DFT results

[PBE] Sn2Si3CGe4 [R3m, No. 160], +1.5% biaxial strain parallel to (0001): a-axis lattice constant = 4.024 Å, lattice constant c = 48.81 Å, D_calc = 4.542 g/cc, average nearest-neighbor distance = 2.380 Å, min. C–1NN distance = 2.210 Å, longest C bond length in the first coordination shell = 2.405 Å
[PBEsol] CoNiCuAl3 [P3m1, No. 156]: near-Fermi-level density of states (DOS, window half-width ≈ 0.2 eV) = 0.405 states/eV per atom, Drude plasma energy ħω_p averaged over directions = 4.913 eV, in-plane Drude plasma frequency = 5.059 eV, intraband plasma energy for polarisation parallel to the c axis = 4.606 eV, direction-averaged ρλ = 11.87 10⁻¹⁶ Ω m², in-plane ρ0 × λ (⊥ c) = 11.21 10⁻¹⁶ Ω m²
[PBEsol] cubic GeTe [Fm-3m, No. 225]: calculated Eg = 0.17 eV; vs measured: GeTe (amorphous): optical gap = 0.7 eV (298 K, Tauc gap)
[PET-OMat-S (machine-learned potential)] PtAuNi2Si2 [P3m1, No. 156]: softest optical mode frequency at q = 0 (negative if unstable) = 75.45 cm⁻¹